Computed values

DD-r2SCAN predicts that the vacancy–B complex (V_Si–B_C) in 4H-carborundum (hk configuration, Si(h) and C(k) sites, total magnetic moment 2 μ_B for q = -1 and 1 μ_B for q = -2) (remark: the same atoms are lower as another defect) has a mass-weighted displacement ΔQ between the charge states (-1/-2) of 0.85 amu^½ Å and a largest displacement of an atom between the charge states (-1/-2) of 0.06 Å. DFT-r2SCAN predicts that F on O's site next to Lu on Hf's site in monoclinic HfO2 (space group P21/c) (charge 0, on the O site with 3 Hf at 2.04 to 2.14 Å) has a Bader charge of O (one atom 3.1 Å from the defect's centre) of -1.31 e, a Bader charge of O (mean over 2 atoms 3.3 Å from the defect's centre) of -1.36 e, a Bader charge of O (one atom 3.4 Å from the defect's centre) of -1.36 e, a Bader charge of O (mean over 2 atoms 3.6 Å from the defect's centre, the lower in value of 2 sorts there) of -1.33 e, a Bader charge of O (one atom 3.6 Å from the defect's centre, the higher in value of 2 sorts there) of -1.30 e and a Bader charge of O (one atom 4.8 Å from the defect's centre) of -1.35 e. DFT-r2SCAN gives interstitial Pt in α-Al2O3 (space group R-3c) (net spin 1 μB at charge +3 and 0 μB at charge +2) (remark: the same atoms are lower as another defect) a mass-weighted displacement ΔQ between the charge states (+3/+2) of 2.28 amu^½ Å and a largest displacement of an atom between the charge states (+3/+2) of 0.20 Å. r2SCAN+rVV10//rev-vdW-DF2 predicts that the reaction HCOOH* → HCO* + OH* on Ru(10-15) precovered with 8.9 CO per nm² (1.35 nm² cell) (remark: not checked against measurements; the layer rearranges into a higher form than its reference, and a lower one may exist; the search may have missed a lower arrangement of the layer) has a reaction energy (each species adsorbed separately) of -0.51 eV. HSE06 on r2SCAN+rVV10 geometries gives HfO2 in the orthorhombic Pbcn structure with 3.12% Si and 3.12% Ce substitution on the cation sublattice (no applied stress, one SQS realization with cell contents Hf30SiCeO64) (remark: not checked against measurements) a highest filled level relative to the polar Pca21 phase's (aligned at the anions) of -0.26 eV and a lowest empty level relative to the polar Pca21 phase's (aligned at the anions) of 0.01 eV. PBEsol on HSE06 geometries predicts that interstitial H (charge +1; 0.1 Å into the amorphous GeO2 from the interface; nearest its centre are H at 0.0 Å, O at 1.0 Å and O at 1.8 Å) in a stack of Ge(001)–GeO2 interface (remark: atoms' shifts narrowly missed their lab check; one small model of the interface) has an initial-state O 1s binding-energy shift caused by the defect (one atom 1.0 Å from the defect's centre) of 1.91 eV, an initial-state O 1s binding-energy shift caused by the defect (one atom 1.8 Å from the defect's centre) of 0.71 eV, an initial-state Ge 2p binding-energy shift caused by the defect (one atom 2.3 Å from the defect's centre) of 0.91 eV, an initial-state Ge 2p binding-energy shift caused by the defect (one atom 2.5 Å from the defect's centre) of 0.74 eV, an initial-state O 1s binding-energy shift caused by the defect (one atom 2.8 Å from the defect's centre) of 0.68 eV and an initial-state Ge 2p binding-energy shift caused by the defect (one atom 3.0 Å from the defect's centre, the lower in value of 2 sorts there) of 0.36 eV. DFT-PBEsol predicts that the perovskite polymorph of GdScO3 ((110) thin film at a biaxial misfit strain of +2%, Pnma symmetry, a ≤ b in pseudocubic notation) (remark: the same calculation in PBEsol on the r2SCAN+rVV10 structure missed its lab check) has an optical permittivity along a of 4.91, an optical permittivity along b of 4.91 and an optical permittivity along c of 4.66. binary-encounter-Bethe (BEB) theory on G0W0 levels//ωB97X-D3(BJ) predicts that gaseous GaH3(SMe2) (name: (dimethyl sulfide)trihydridogallium) (remark: not checked against measurements) has an electron-impact ionization rate coefficient (Maxwellian electrons, kT = 2 eV) of 4.1e-16 m³/s, an electron-impact ionization rate coefficient (Maxwellian electrons, kT = 3 eV) of 3.3e-15 m³/s, an electron-impact ionization rate coefficient (Maxwellian electrons, kT = 5 eV) of 2.1e-14 m³/s and an electron-impact ionization rate coefficient (Maxwellian electrons, kT = 10 eV) of 1.1e-13 m³/s. DD-PBE0 on HSE06 geometries predicts that Au on Si's site next to Te on Si's site in diamond cubic Si (space group Fd-3m) (charge +1, spin 1, about C3v symmetry, nucleus: Si with 3 Si at 2.32 to 2.34 Å and 1 Au at 2.40 Å, 2.4 Å from the atom with the most spin, mean of 3 alike) (remark: the ground state is unsure; the isotropic part lacks core polarization) has an isotropic ²⁹Si hyperfine coupling a of -33.7 MHz and an axial ²⁹Si hyperfine coupling b (A∥ = a + 2b) of -13.9 MHz. LAK on r2SCAN geometries gives an O atom (bonded to 3 In and 1 Zn; 3.23 Å from the defect) at an O vacancy (charge +2; the missing O was bonded to 2 In and 1 Ga; nearest metals Ga at 2.1 Å, In at 2.3 Å, In at 3.2 Å, In at 3.2 Å and Zn at 4.0 Å) in underdense amorphous InGaZnO4 of density 4.75 g/cm³ (remark: such values missed their lab check; a learned potential made the glass; includes a lasting rearrangement of the glass) a quadrupole coupling C_Q of ¹⁷O of 2.63 MHz. r2SCAN+rVV10//rev-vdW-DF2 predicts that the dissociation of adsorbed SiH3N(CH3)2 into adsorbed N(CH3)2 and SiH3 on the Co/Si-terminated CoSi(100) surface bearing 1.9 cyclopentadienyl (Cp) per nm² (periodic surface cell of 1.56 square nanometres) (remark: the same calculation in rev-vdW-DF2 missed its lab check on clean surfaces' barriers; the slab's lower magnetic state isn't used; the clean surface's cell may differ in width) has an energy of the transition state less that on the clean surface, both relative to the gas of 0.26 eV. DFT-HSE06 predicts that Gd replacing In (Gd_In) in indium monoantimonide (chemical potentials referenced to the elemental phases) (remark: an unsure finite-size correction; the guest's 4f shell is frozen; not checked against measurements) has a formation energy with Fermi level in mid gap of -0.58 eV, a most stable charge with Fermi level in mid gap of 0.00 e and a formation energy with Fermi level at valence band top (charge 0) of -0.58 eV. LC-ωPBE-D3(BJ)/SMD//B3LYP-D4 predicts that aqueous Ga-P scission with H3PO4 as the etching species (GaCl2(H2O)-PH2 cluster for GaP) (explicit solvation by 3 further H2O, 1 mol dm⁻³ etchant, mechanism in which the metal first coordinates the new ligand) (remark: this method missed its lab check; in ωB97M-V/SMD it lies below a neighboring minimum, so is no barrier from that side; includes the metal's uptake of water; the metal may hold too few waters) has a Gibbs energy of the third transition state relative to the separated reactants (Ga-P breaks, 25 °C) of -11.8 kJ/mol. transition-state theory on RPBE with r2SCAN+rVV10's prefactor gives a single Zr adatom at an A step (with a square microfacet) of Al(111) (remark: the same calculation in r2SCAN+rVV10 missed its lab check on barriers; the adatom is metastable, as it's lower once it enters or rearranges the surface) a rate per path of hopping on the terrace (25 °C) of 5.8e+10 s⁻¹. r2SCAN on HSE06 geometries predicts that the Sr–Nb complex (Sr_Zr–Nb_Zr) in baddeleyite (zirconium(IV) oxide) (charge 0, spin 1/2, about C1 symmetry, nucleus: Sr with 7 O at 2.34 to 2.47 Å, part of the defect, 2.38 Å from the atom with the most spin) (remark: this charge is never the stable one; the isotropic part lacks core polarization) has an isotropic ⁸⁷Sr hyperfine coupling a of -21.2 MHz and an axial ⁸⁷Sr hyperfine coupling b (A∥ = a + 2b) of -5.30 MHz. PBEsol on r2SCAN geometries gives dissolved Au in MoC (space group P-6m2) (rich limits set by the pure elements or spontaneous vacancies, ignoring other compounds) (remark: the same calculation in r2SCAN missed its lab check) an equilibrium activation energy of diffusion by Mo vacancies, from its most stable site (Mo-rich) of 8.92 eV and an equilibrium activation energy of diffusion by Mo vacancies, from its most stable site (C-rich) of 8.47 eV.